HgPb3S3Se [Pmmm]
functional: PET-MAD-S 1.6 (machine-learned potential)
lowest optical phonon at the zone centre (negative if imaginary): -33.29 cm⁻¹

delafossite copper indium oxide [R-3m, #166], -0.5% uniaxial strain along [1-100]
functional: GGA-PBEsol
mean transverse strain: 0.134 %

Ni<sub>2</sub>PdCuIn<sub>8</sub> intermetallic [P422, #89]
functional: PET-OMat-S (machine-learned potential)
shear modulus (Hill average): 15.79 GPa
Young's modulus (Hill average): 44.13 GPa
elastic constant C11: 98.80 GPa
elastic constant C12: 67.44 GPa
elastic constant C13: 58.52 GPa
elastic constant C33: 82.46 GPa

yttrium scandium indium nitride (Y<sub>2</sub>ScInN<sub>4</sub>) [Fmmm, #69]
functional: vdW-DF3-opt1
calculated band gap: 0.81 eV

hafnium nickel silicide (HfNi<sub>2</sub>Si<sub>2</sub>) [I4/mmm, #139]
functional: HSE
calculated band gap: 0.00 eV

sodium molybdenum fluoride (Na<sub>2</sub>MoF<sub>6</sub>) [P-31m, #162]
functional: r²SCAN
density of states within about 0.2 eV of the Fermi level: 0.889 states/eV per atom
spin polarisation near the Fermi level: 100 %
largest spin moment on one atom: 1.754 μB

Cd<sub>3</sub>Mg<sub>2</sub>S<sub>3</sub>Te<sub>2</sub> [I-4m2, #119]
functional: GGA-PBEsol
remark: doubtful
mean electronic relative permittivity: 6.354
long-wavelength refractive index (mean over directions): 2.521

lithium scandate [R-3m, #166]
functional: GGA-PBEsol
remark: doubtful: the cell is unstable against strain in DFT
elastic constant C11: 226.4 GPa
elastic constant C12: 63.29 GPa
elastic constant C13: 48.18 GPa
elastic constant C33: 295.0 GPa
elastic constant C44: -14.29 GPa